Relaxed structures from a DFT study of interstitial Pd in Bi3SbTe6 (R-3m)

They can include metastable forms and reference structures, such as a clean host or a free molecule. Learned potentials proposed many of the starting structures, and made any amorphous part.

A periodic cell (Bi18PdSb6Te36, charge +4, atomic moments summing to 1.3 μB), relaxed in r2SCAN+rVV10:
61
Lattice="-4.3691 -2.5225 -10.4233 8.7383 5.045 -10.4233 0 -15.1351 0" pbc="T T T"
Sb 4.336 -7.536 -18.769
Bi 4.411 -0.052 -18.814
Te 2.023 1.166 -17.153
Te 4.333 -10.02 -17.074
Te 2.232 -6.303 -17.087
Te 4.376 -2.528 -17.039
Te 4.406 2.544 -14.27
Te 2.257 -8.789 -14.205
Te 6.515 -8.759 -14.201
Te 0.004 -5.052 -14.234
Te 4.344 -5.08 -14.187
Te 6.623 -1.217 -14.209
Te 0.007 -12.764 -14.128
Te 2.053 -1.179 -14.123
Bi 2.261 -11.329 -12.489
Bi 6.594 -11.326 -12.514
Bi 0.022 -7.593 -12.486
Sb 4.362 -7.522 -12.504
Bi -2.158 -3.845 -12.459
Bi 6.543 -3.751 -12.487
Bi 4.425 0.055 -12.489
Bi -2.229 -11.359 -12.44
Bi 2.156 -3.817 -12.439
Sb 0.012 -15.124 -12.242
Te 4.371 -10.072 -10.478
Te 6.572 1.255 -10.478
Te -2.201 -13.866 -10.372
Te 0.008 -10.105 -10.425
Te -2.187 -6.301 -10.423
Te 2.185 -6.306 -10.425
Te 6.557 -6.311 -10.425
Te -0.001 -2.539 -10.372
Te 4.362 -2.506 -10.425
Te 2.185 1.262 -10.425
Sb 4.358 2.512 -8.605
Bi -0.055 -12.667 -8.36
Bi -2.172 -8.86 -8.362
Bi 2.214 -8.794 -8.411
Bi 6.529 -8.767 -8.391
Bi 4.348 -5.018 -8.364
Bi 2.111 -1.282 -8.36
Bi 6.599 -1.253 -8.411
Sb 0.008 -5.089 -8.344
Bi -2.223 -1.284 -8.336
Te 2.317 -11.433 -6.725
Te 0.026 -7.531 -6.661
Te 4.365 0.153 -6.721
Te -2.254 -11.393 -6.641
Te 4.367 -7.56 -6.616
Te -2.144 -3.851 -6.648
Te 2.113 -3.822 -6.643
Te -0.036 -0.021 -6.578
Pd 4.37 2.523 -5.213
Te -0.005 -10.084 -3.811
Te 2.139 -6.309 -3.762
Te 0.037 -2.592 -3.776
Te 2.349 1.357 -3.696
Sb 0.034 -5.075 -2.079
Bi -0.04 -12.56 -2.036
Te 0.001 -7.567 -0.001
Te 0.001 0 -0.002

A periodic cell (Bi18PdSb6Te36, charge +1, atomic moments summing to 0.7 μB), relaxed in r2SCAN+rVV10:
61
Lattice="-4.3691 -2.5225 -10.4233 8.7383 5.045 -10.4233 0 -15.1351 0" pbc="T T T"
Sb 4.335 -7.577 -18.846
Bi 4.367 -0.028 -18.826
Te 2.127 1.228 -17.151
Te 4.343 -10.03 -17.125
Te 2.216 -6.344 -17.125
Te 4.361 -2.523 -17.044
Te 4.355 -12.6 -14.291
Te -0.011 -5.052 -14.291
Te -0.06 -12.658 -14.214
Te 2.244 -8.79 -14.217
Te 6.503 -8.783 -14.214
Te 4.379 -5.095 -14.221
Te 2.098 -1.214 -14.211
Te 6.591 -1.217 -14.195
Bi 2.193 -11.338 -12.513
Bi 6.538 -11.345 -12.522
Bi 0.01 -7.557 -12.517
Sb 4.389 -7.541 -12.493
Bi -2.173 -3.81 -12.521
Bi 2.172 -3.785 -12.528
Bi 6.551 -3.747 -12.486
Bi 4.346 0.04 -12.522
Bi -2.191 -11.348 -12.398
Sb 0.001 -0.021 -12.446
Te 2.169 -13.857 -10.462
Te -0.008 -10.085 -10.451
Te 4.373 -10.089 -10.489
Te -2.184 -6.318 -10.46
Te 2.175 -6.29 -10.488
Te 6.546 -6.302 -10.462
Te -0.009 -2.522 -10.456
Te 4.366 -2.526 -10.46
Te 6.546 1.263 -10.46
Te -2.191 -13.886 -10.429
Te 8.717 -2.513 -10.431
Bi 2.177 -8.815 -8.453
Sb -0.016 -5.008 -8.487
Sb 4.386 2.513 -8.492
Bi -2.192 -16.391 -8.378
Bi -0.028 -12.618 -8.408
Bi 6.538 -8.858 -8.445
Bi -2.22 -8.834 -8.405
Bi 4.326 -5.024 -8.446
Bi 6.545 -1.251 -8.382
Bi 2.151 -1.232 -8.402
Te -2.254 -11.385 -6.703
Te 2.249 -11.341 -6.701
Te 0.028 -7.508 -6.699
Te -2.115 -3.826 -6.715
Te 2.115 -3.802 -6.727
Te 4.361 0.094 -6.714
Te -0.008 -15.124 -6.626
Te 4.324 -7.587 -6.628
Pd 2.184 -8.843 -5.278
Te 0.05 -10.052 -3.854
Te 2.113 -6.33 -3.791
Te -0.011 -2.606 -3.785
Te 2.235 1.282 -3.773
Bi 0.026 -12.62 -2.063
Sb -0.025 -5.02 -2.024
Te -0.012 -15.127 -0.033

A periodic cell (Bi18PdSb6Te36), relaxed in r2SCAN+rVV10 with forces of up to 0.10 eV/Å left:
61
Lattice="-4.3691 -2.5225 -10.4233 8.7383 5.045 -10.4233 0 -15.1351 0" pbc="T T T"
Te 4.364 -12.603 -20.829
Sb 4.354 -7.57 -18.814
Bi 4.361 -0.004 -18.761
Te 4.353 -10.009 -17.081
Te 2.194 -13.846 -17.014
Te 2.249 -6.366 -17.037
Te 4.422 -2.489 -16.959
Te 4.379 -12.557 -14.29
Te -0.003 -12.675 -14.19
Te 2.23 -8.76 -14.179
Te 6.479 -8.781 -14.16
Te 4.365 -5.064 -14.17
Te -0.009 -5.033 -14.23
Te 2.11 -1.23 -14.209
Te 6.633 -1.221 -14.208
Sb -0.013 -15.135 -12.472
Bi -2.193 -11.354 -12.467
Bi 2.204 -11.325 -12.494
Bi 6.536 -11.342 -12.469
Bi 0.007 -7.538 -12.452
Bi -2.179 -3.777 -12.459
Bi 2.177 -3.768 -12.464
Bi 6.579 -3.765 -12.474
Bi 4.375 0.046 -12.537
Sb 4.367 -7.554 -12.43
Te 2.094 -13.802 -10.491
Te -2.188 -13.866 -10.41
Te -4.358 -10.078 -10.423
Te 0 -10.09 -10.419
Te 4.363 -10.059 -10.436
Te -2.183 -6.288 -10.398
Te 2.181 -6.287 -10.401
Te 6.545 -6.283 -10.415
Te -0.014 -2.511 -10.406
Te 4.398 -2.537 -10.439
Te 6.58 1.28 -10.428
Pd 4.188 0.031 -9.349
Bi -2.218 -16.382 -8.363
Bi -2.206 -8.814 -8.368
Bi 2.175 -8.82 -8.366
Bi 6.526 -8.818 -8.372
Sb -0.027 -5.063 -8.378
Bi -0.039 -12.609 -8.336
Sb 4.346 -12.55 -8.279
Bi 4.352 -5.058 -8.344
Bi 6.619 -1.284 -8.285
Bi 2.012 -1.326 -8.221
Te -2.254 -11.357 -6.652
Te 0.001 -7.508 -6.655
Te 2.173 -11.338 -6.585
Te 4.364 -7.562 -6.596
Te 2.126 -3.895 -6.573
Te -2.135 -3.796 -6.644
Te 4.388 0.059 -6.564
Te -0.101 -15.08 -6.509
Te 2.199 -13.856 -3.765
Te 0.007 -10.091 -3.831
Te -0.008 -2.571 -3.76
Te 2.129 -6.276 -3.738
Bi 0 -12.583 -2.037
Sb -0.001 -5.037 -2.03

A periodic cell (Bi18PdSb6Te36), relaxed in r2SCAN+rVV10:
61
Lattice="-4.3691 -2.5225 -10.4233 8.7383 5.045 -10.4233 0 -15.1351 0" pbc="T T T"
Sb 4.353 -7.514 -18.858
Bi 4.339 -0.012 -18.81
Te 2.121 -13.898 -17.078
Te 4.377 -9.985 -17.105
Te 2.249 -6.319 -17.097
Te 4.342 -2.52 -17.023
Pd 6.676 1.263 -14.357
Te 4.265 -12.55 -14.306
Te 6.539 -1.417 -14.269
Te -0.007 -12.627 -14.155
Te 2.224 -8.791 -14.161
Te 6.493 -8.781 -14.197
Te 4.386 -5.119 -14.156
Te 0.009 -4.991 -14.207
Te 2.126 -1.211 -14.188
Bi 6.569 3.744 -12.573
Sb 0.027 -15.077 -12.453
Bi -2.222 -11.302 -12.488
Sb 4.376 -7.578 -12.463
Bi -0.015 -7.512 -12.481
Bi 2.216 -3.766 -12.474
Bi 4.402 0.034 -12.538
Bi 2.158 -11.306 -12.368
Bi 6.569 -3.847 -12.339
Bi -2.074 -3.699 -12.321
Te -2.183 -13.838 -10.441
Te 4.399 -10.091 -10.424
Te 8.724 -10.077 -10.41
Te -0.017 -10.048 -10.429
Te -2.195 -6.292 -10.41
Te 2.188 -6.297 -10.439
Te 6.562 -6.325 -10.413
Te 0.048 -2.476 -10.407
Te 4.362 -2.487 -10.418
Te 8.732 -2.48 -10.419
Te 2.211 1.265 -10.425
Te 6.547 1.284 -10.414
Sb 0.004 -5.078 -8.471
Bi -2.213 -16.342 -8.423
Bi 0.004 -12.6 -8.401
Sb 4.364 -12.607 -8.419
Bi -2.211 -8.804 -8.351
Bi 2.21 -8.832 -8.394
Bi 4.364 -5.038 -8.384
Bi 6.544 -1.244 -8.393
Bi 6.54 -8.823 -8.33
Bi 2.182 -1.231 -8.32
Te -2.233 -11.366 -6.686
Te 2.245 -11.361 -6.67
Te 0.025 -7.492 -6.692
Te -2.105 -3.789 -6.731
Te 2.146 -3.812 -6.686
Te 4.382 0.095 -6.651
Te -0.017 -15.086 -6.627
Te 4.364 -7.548 -6.605
Te 0.202 -2.399 -3.858
Te -0.018 -10.077 -3.797
Te 2.114 -6.239 -3.804
Te 2.264 1.306 -3.726
Sb -0.08 -4.945 -2.23
Bi 0.015 -12.596 -2.051

A periodic cell (Bi36PdSb12Te72, charge +2), relaxed in r2SCAN+rVV10:
121
Lattice="-4.3691 -12.6126 10.4233 -13.1074 2.5225 10.4233 -13.1074 -2.5225 -10.4233" pbc="T T T"
Te -15.324 -3.826 -6.677
Te -15.329 -6.269 -3.751
Te -17.464 -2.582 -3.781
Te -13.112 -2.526 -3.811
Te -10.847 -6.266 -3.669
Te -8.76 -2.697 -3.743
Bi -15.299 -8.834 -2.052
Sb -17.479 -5.051 -2.067
Bi -19.671 -1.271 -2.084
Bi -15.299 -1.276 -2.061
Bi -13.135 -5.029 -2.004
Bi -10.994 -1.278 -2.027
Bi -6.511 -1.268 -2.019
Sb -8.789 -5.075 -1.818
Te -15.291 -11.354 0.004
Te -17.482 -7.565 0.011
Te -13.107 -7.568 0.009
Te -8.74 -7.577 0.043
Te -19.65 -3.786 -0.038
Te -15.29 -3.784 0.002
Te -10.932 -3.78 0.042
Te -6.544 -3.784 0.044
Te -26.203 -0.003 -0.006
Te -13.103 -0.005 -0.009
Te -8.74 -0.007 0.008
Te -4.395 -0.027 -0.02
Sb -21.788 -2.487 1.824
Bi -19.649 -13.859 2.049
Bi -15.241 -13.815 2.019
Bi -21.841 -10.092 2.033
Sb -17.467 -10.077 2.028
Bi -24.075 -6.3 2.022
Bi -19.589 -6.29 2.029
Bi -26.207 -2.573 2.029
Bi -17.444 -2.539 2.006
Bi -13.097 -10.088 2.059
Bi -15.286 -6.294 2.063
Bi -10.916 -6.295 2.089
Bi -6.552 -6.303 2.083
Sb -13.105 -2.515 2.074
Bi -8.729 -2.518 2.082
Sb -4.367 -2.525 2.071
Te -17.472 -12.562 3.737
Te -24.086 -8.849 3.742
Te -19.609 -8.849 3.737
Te -21.826 -4.867 3.741
Te -23.873 -1.325 3.74
Te -19.727 -1.298 3.672
Te -21.84 -12.612 3.813
Te -13.105 -12.613 3.81
Te -15.359 -8.872 3.76
Te -10.881 -8.87 3.783
Te -6.614 -8.874 3.777
Te -26.229 -5.061 3.806
Te -17.472 -5.041 3.814
Te -13.124 -4.987 3.786
Te -8.745 -5.048 3.843
Te -4.37 -4.992 3.782
Te -15.256 -1.297 3.76
Te -10.989 -1.289 3.772
Te -6.499 -1.289 3.777
Pd -21.842 -2.521 5.208
Te -24.075 -11.308 6.644
Te -21.849 -7.567 6.615
Te -13.114 -7.57 6.618
Te -4.36 -7.559 6.61
Te -13.107 -0.053 6.647
Te -17.461 0.014 6.625
Te -8.733 0.003 6.583
Te -19.597 -11.311 6.663
Te -15.345 -11.333 6.685
Te -10.868 -11.333 6.681
Te -6.603 -11.317 6.666
Te -26.198 -7.611 6.675
Te -17.483 -7.616 6.69
Te -8.735 -7.627 6.668
Te -10.978 -3.759 6.657
Te -6.486 -3.755 6.655
Te -19.816 -3.721 6.684
Te -15.254 -3.745 6.685
Bi -8.747 -2.527 8.344
Bi -10.925 1.259 8.344
Sb -26.221 -10.09 8.355
Bi -21.856 -10.093 8.365
Sb -17.488 -10.106 8.394
Bi -13.113 -10.091 8.393
Sb -8.745 -10.091 8.394
Bi -4.381 -10.087 8.37
Bi -19.714 -6.364 8.408
Bi -24.029 -6.344 8.423
Bi -15.306 -6.324 8.38
Bi -10.934 -6.322 8.383
Bi -6.56 -6.321 8.371
Bi -17.483 -2.475 8.398
Sb -13.109 -2.519 8.364
Bi -15.285 1.268 8.381
Te -26.213 -12.599 10.386
Te -21.845 -12.611 10.417
Te -24.028 -8.828 10.425
Te -19.664 -8.827 10.424
Te -15.286 -8.822 10.434
Te -10.922 -8.829 10.426
Te -6.564 -8.84 10.412
Te -17.487 -5.044 10.431
Te -13.083 -5.02 10.45
Te -8.739 -5.038 10.416
Te -15.291 -1.261 10.426
Te -10.929 -1.261 10.383
Bi -24.027 -11.31 12.426
Bi -19.653 -11.346 12.479
Bi -15.286 -11.337 12.478
Bi -10.913 -11.337 12.47
Sb -21.838 -7.566 12.497
Bi -17.465 -7.57 12.48
Sb -13.102 -7.57 12.455
Bi -15.299 -3.791 12.472
Te -17.486 -10.097 14.238
Te -21.858 -10.044 14.178
Te -13.112 -10.03 14.184
Te -15.24 -6.341 14.187
Te -15.232 -8.782 17.074

A periodic cell (Bi36PdSb12Te72, charge +1, atomic moments summing to 0.7 μB), relaxed in r2SCAN+rVV10:
121
Lattice="-4.3691 -12.6126 10.4233 -13.1074 2.5225 10.4233 -13.1074 -2.5225 -10.4233" pbc="T T T"
Te -15.347 -3.831 -6.686
Te -17.458 -2.577 -3.766
Te -13.101 -2.516 -3.807
Te -15.326 -6.259 -3.746
Te -8.741 -2.636 -3.736
Bi -19.667 -1.266 -2.07
Bi -15.289 -1.263 -2.053
Bi -15.296 -8.833 -2.049
Sb -17.475 -5.045 -2.045
Bi -13.123 -5.021 -2.014
Bi -10.973 -1.267 -2.02
Bi -6.518 -1.268 -2.021
Sb -8.759 -5.057 -1.884
Te -15.292 -11.352 -0.002
Te -17.479 -7.567 0.002
Te -13.105 -7.568 0.008
Te -8.74 -7.569 0.031
Te -19.657 -3.785 -0.025
Te -15.289 -3.784 0.001
Te -10.927 -3.783 0.03
Te -6.552 -3.785 0.029
Te -13.107 -0.002 0.002
Te -8.741 -0.005 0.007
Te -4.38 -0.008 -0.008
Sb -21.826 -2.508 1.888
Bi -19.665 -13.861 2.04
Bi -15.262 -13.831 2.019
Bi -21.844 -10.1 2.037
Sb -17.478 -10.088 2.02
Bi -24.067 -6.302 2.023
Bi -19.61 -6.301 2.02
Bi -26.219 -2.56 2.024
Bi -17.457 -2.549 2.013
Sb -13.107 -2.522 2.049
Sb -4.377 -2.523 2.045
Bi -13.109 -10.093 2.054
Bi -15.294 -6.306 2.054
Bi -10.919 -6.301 2.073
Bi -6.561 -6.302 2.073
Bi -8.737 -2.527 2.073
Te -17.479 -12.558 3.737
Te -24.101 -8.862 3.737
Te -19.612 -8.857 3.738
Te -21.842 -4.933 3.734
Te -23.934 -1.313 3.737
Te -19.747 -1.31 3.708
Te -21.854 -12.618 3.814
Te -13.116 -12.618 3.808
Te -15.368 -8.877 3.755
Te -10.887 -8.873 3.771
Te -6.622 -8.871 3.769
Te -26.23 -5.06 3.805
Te -17.481 -5.052 3.807
Te -8.753 -5.053 3.839
Te -13.128 -4.992 3.769
Te -4.377 -4.991 3.768
Te -15.257 -1.311 3.75
Te -10.994 -1.298 3.768
Te -6.508 -1.293 3.768
Pd -21.844 -2.522 5.206
Te -21.835 -7.562 6.616
Te -13.1 -7.566 6.611
Te -4.353 -7.558 6.602
Te -17.461 0.012 6.621
Te -8.726 0.008 6.586
Te -24.07 -11.307 6.655
Te -19.583 -11.304 6.667
Te -15.34 -11.322 6.685
Te -10.854 -11.323 6.686
Te -6.601 -11.311 6.669
Te -26.189 -7.616 6.677
Te -17.478 -7.622 6.688
Te -8.727 -7.625 6.668
Te -10.967 -3.753 6.662
Te -23.94 -3.734 6.713
Te -19.76 -3.73 6.689
Te -15.235 -3.739 6.688
Te -6.481 -3.747 6.66
Te -13.101 -0.053 6.659
Sb -26.214 -10.091 8.375
Bi -21.844 -10.088 8.369
Sb -17.475 -10.093 8.405
Bi -13.108 -10.083 8.388
Sb -8.736 -10.084 8.4
Bi -4.372 -10.081 8.369
Bi -24.015 -6.337 8.412
Bi -19.692 -6.347 8.407
Bi -15.288 -6.321 8.385
Bi -10.93 -6.319 8.38
Bi -6.547 -6.316 8.37
Bi -17.472 -2.488 8.401
Sb -13.1 -2.521 8.382
Bi -8.738 -2.517 8.354
Bi -15.292 1.266 8.378
Bi -10.916 1.259 8.353
Te -26.214 -12.607 10.396
Te -21.845 -12.611 10.415
Te -24.029 -8.828 10.424
Te -19.663 -8.829 10.43
Te -15.292 -8.829 10.43
Te -10.922 -8.83 10.425
Te -6.556 -8.832 10.414
Te -17.484 -5.047 10.431
Te -13.097 -5.035 10.434
Te -8.737 -5.042 10.415
Te -15.292 -1.262 10.426
Te -10.926 -1.262 10.394
Bi -24.043 -11.318 12.435
Sb -13.111 -7.575 12.445
Bi -19.656 -11.348 12.475
Bi -15.297 -11.343 12.478
Bi -10.917 -11.341 12.47
Sb -21.847 -7.564 12.474
Bi -17.474 -7.576 12.479
Bi -15.293 -3.79 12.473
Te -17.489 -10.099 14.244
Te -21.869 -10.039 14.171
Te -13.118 -10.031 14.18
Te -15.242 -6.35 14.18
Te -15.226 -8.783 17.08
Te -17.469 -10.09 20.838

A periodic cell (Bi36PdSb12Te72), relaxed in r2SCAN+rVV10:
121
Lattice="-4.3691 -12.6126 10.4233 -13.1074 2.5225 10.4233 -13.1074 -2.5225 -10.4233" pbc="T T T"
Te -15.352 -3.821 -6.703
Te -13.111 -2.523 -3.79
Te -15.355 -6.268 -3.719
Te -17.477 -2.593 -3.727
Te -8.741 -2.599 -3.741
Bi -15.302 -8.838 -2.033
Sb -17.483 -5.048 -2.005
Bi -13.119 -5.028 -2.023
Sb -8.742 -5.047 -1.975
Bi -19.668 -1.267 -2.036
Bi -15.284 -1.266 -2.035
Bi -10.949 -1.269 -2.024
Bi -6.534 -1.268 -2.024
Te -15.292 -11.352 0
Te -17.476 -7.569 -0.001
Te -13.105 -7.566 0
Te -8.739 -7.561 0.005
Te -24.025 -3.783 0.006
Te -19.665 -3.782 0.002
Te -15.289 -3.784 0.001
Te -10.919 -3.787 0.004
Te -6.559 -3.787 0.003
Te -21.845 -0.006 0.002
Te -17.476 0 0.002
Te -13.107 -0.001 0.005
Te -8.74 -0.001 0.007
Bi -19.669 -13.866 2.032
Bi -15.275 -13.853 2.026
Bi -21.843 -10.098 2.036
Sb -17.477 -10.09 2.004
Bi -13.109 -10.098 2.037
Bi -24.05 -6.301 2.028
Bi -19.632 -6.302 2.025
Bi -15.298 -6.303 2.037
Bi -10.915 -6.3 2.041
Bi -6.56 -6.298 2.042
Bi -26.225 -2.544 2.023
Sb -21.842 -2.52 1.999
Bi -17.459 -2.542 2.022
Sb -13.101 -2.519 2.014
Bi -8.737 -2.531 2.041
Sb -4.373 -2.519 2.009
Te -17.471 -12.54 3.722
Te -24.091 -8.862 3.726
Te -19.595 -8.86 3.725
Te -15.354 -8.865 3.73
Te -10.863 -8.862 3.731
Te -6.611 -8.862 3.732
Te -21.84 -4.979 3.747
Te -13.108 -4.975 3.732
Te -4.366 -4.972 3.731
Te -23.969 -1.296 3.747
Te -19.724 -1.297 3.747
Te -15.229 -1.298 3.722
Te -10.981 -1.294 3.733
Te -6.49 -1.293 3.732
Te -21.841 -12.61 3.795
Te -13.105 -12.608 3.793
Te -26.212 -5.044 3.795
Te -17.472 -5.045 3.793
Te -8.738 -5.044 3.799
Pd -21.839 -2.516 5.194
Te -21.845 -7.573 6.632
Te -13.111 -7.572 6.633
Te -4.37 -7.569 6.628
Te -17.478 -0.002 6.634
Te -8.739 -0.001 6.629
Te -24.091 -11.319 6.696
Te -19.6 -11.316 6.697
Te -15.358 -11.321 6.704
Te -10.861 -11.32 6.701
Te -6.618 -11.317 6.695
Te -26.211 -7.643 6.705
Te -17.482 -7.639 6.704
Te -8.74 -7.64 6.698
Te -10.984 -3.752 6.696
Te -6.495 -3.75 6.697
Te -23.952 -3.739 6.676
Te -19.731 -3.744 6.684
Te -15.231 -3.746 6.707
Te -13.11 -0.073 6.698
Sb -26.218 -10.098 8.418
Bi -21.844 -10.082 8.389
Sb -17.477 -10.091 8.423
Bi -13.109 -10.084 8.392
Sb -8.739 -10.092 8.421
Bi -4.374 -10.081 8.389
Bi -24.018 -6.328 8.401
Bi -19.678 -6.326 8.4
Bi -15.283 -6.314 8.395
Bi -10.932 -6.316 8.392
Bi -6.545 -6.317 8.391
Bi -17.467 -2.504 8.404
Sb -13.102 -2.525 8.418
Bi -8.74 -2.514 8.389
Bi -15.302 1.257 8.391
Bi -10.915 1.252 8.389
Te -8.738 -12.611 10.424
Te -4.368 -12.611 10.42
Te -24.028 -8.826 10.425
Te -19.661 -8.828 10.429
Te -15.294 -8.831 10.427
Te -10.921 -8.829 10.425
Te -6.552 -8.828 10.423
Te -17.478 -5.048 10.43
Te -13.106 -5.046 10.427
Te -8.737 -5.047 10.42
Te -15.291 -1.262 10.425
Bi -24.04 -11.325 12.444
Sb -21.841 -7.562 12.438
Sb -13.104 -7.567 12.427
Bi -19.649 -11.341 12.457
Bi -15.299 -11.341 12.461
Bi -10.914 -11.342 12.46
Bi -17.471 -7.577 12.461
Bi -15.282 -3.78 12.461
Te -21.848 -10.016 14.146
Te -17.476 -10.088 14.222
Te -13.105 -10.017 14.154
Te -15.225 -6.341 14.154
Te -15.232 -8.798 17.12

A periodic cell (Bi36PdSb12Te72), relaxed in r2SCAN+rVV10:
121
Lattice="-4.3691 -12.6126 10.4233 -13.1074 2.5225 10.4233 -13.1074 -2.5225 -10.4233" pbc="T T T"
Te -15.369 -3.829 -6.673
Te -8.732 -2.58 -3.755
Te -13.093 -2.518 -3.827
Te -15.339 -6.268 -3.748
Te -17.471 -2.575 -3.745
Bi -15.275 -1.27 -2.056
Bi -10.935 -1.271 -2.051
Bi -6.547 -1.27 -2.054
Bi -15.304 -8.841 -2.045
Sb -17.476 -5.042 -2.014
Bi -13.104 -5.034 -2.048
Sb -8.739 -5.046 -2.022
Bi -19.669 -1.26 -2.033
Te -15.297 -11.353 -0.001
Te -17.477 -7.569 -0.001
Te -13.108 -7.567 -0.002
Te -24.033 -3.789 0.011
Te -19.664 -3.786 0.001
Te -15.288 -3.781 0.004
Te -10.922 -3.783 -0.005
Te -6.56 -3.783 0.001
Te -21.846 0.001 0.005
Te -17.477 0.001 -0.003
Te -13.111 -0.003 -0.014
Te -4.37 0 -0.001
Te -0.004 -0.001 0.006
Bi -15.284 -13.863 2.045
Bi -21.845 -10.104 2.043
Sb -17.477 -10.091 2.018
Bi -13.113 -10.101 2.041
Bi -19.647 -6.295 2.043
Bi -15.305 -6.3 2.044
Bi -10.912 -6.295 2.039
Bi -6.573 -6.301 2.043
Sb -21.844 -2.525 2.023
Bi -17.482 -2.54 2.045
Sb -13.118 -2.518 2.012
Bi -8.73 -2.53 2.043
Sb -4.369 -2.531 2.017
Bi -19.672 -13.866 2.05
Bi -24.04 -6.296 2.054
Bi -26.22 -2.54 2.051
Te -24.108 -8.876 3.737
Te -19.616 -8.867 3.749
Te -15.363 -8.869 3.748
Te -10.881 -8.867 3.744
Te -6.625 -8.876 3.739
Te -13.121 -4.984 3.74
Te -19.731 -1.302 3.75
Te -15.253 -1.303 3.742
Te -6.503 -1.302 3.744
Te -21.864 -12.625 3.814
Te -17.49 -12.557 3.753
Te -13.124 -12.616 3.82
Te -26.23 -5.055 3.825
Te -17.487 -5.052 3.82
Te -21.856 -4.989 3.753
Te -8.753 -5.048 3.814
Te -4.388 -4.992 3.75
Te -23.986 -1.3 3.75
Te -10.988 -1.271 3.776
Pd -10.929 1.254 5.212
Te -21.837 -7.558 6.598
Te -13.096 -7.561 6.597
Te -4.356 -7.565 6.603
Te -17.463 0.009 6.607
Te -8.74 0.016 6.575
Te -24.076 -11.311 6.677
Te -19.592 -11.311 6.664
Te -15.337 -11.314 6.665
Te -10.852 -11.309 6.669
Te -6.606 -11.314 6.674
Te -26.204 -7.63 6.675
Te -17.471 -7.625 6.667
Te -8.722 -7.62 6.671
Te -23.96 -3.744 6.669
Te -19.707 -3.746 6.667
Te -15.219 -3.739 6.681
Te -10.969 -3.747 6.68
Te -6.485 -3.739 6.68
Te -13.063 -0.036 6.654
Sb -26.207 -10.094 8.407
Bi -21.844 -10.073 8.371
Sb -17.48 -10.091 8.393
Bi -13.106 -10.076 8.37
Sb -8.742 -10.085 8.4
Bi -4.381 -10.083 8.376
Bi -24.021 -6.313 8.373
Bi -19.677 -6.316 8.376
Bi -15.286 -6.318 8.366
Bi -10.932 -6.319 8.374
Bi -6.537 -6.313 8.376
Bi -17.48 -2.512 8.377
Sb -13.108 -2.545 8.424
Bi -8.746 -2.519 8.385
Bi -15.312 1.26 8.39
Bi -10.91 1.251 8.407
Te -13.108 -12.612 10.417
Te -24.034 -8.83 10.416
Te -19.662 -8.828 10.414
Te -15.294 -8.825 10.411
Te -10.923 -8.828 10.419
Te -6.551 -8.832 10.416
Te -17.479 -5.051 10.424
Te -21.848 -5.045 10.416
Te -13.108 -5.044 10.422
Te -8.739 -5.041 10.419
Te -15.292 -1.262 10.424
Bi -15.309 -11.341 12.428
Sb -21.85 -7.57 12.434
Sb -13.11 -7.547 12.418
Bi -19.655 -11.353 12.45
Bi -10.906 -11.351 12.455
Bi -24.052 -11.344 12.47
Bi -17.472 -7.572 12.459
Bi -15.286 -3.771 12.47
Te -13.155 -10.054 14.187
Te -21.853 -10.039 14.158
Te -15.248 -6.345 14.163
Te -17.477 -10.107 14.267
Te -15.228 -8.818 17.067
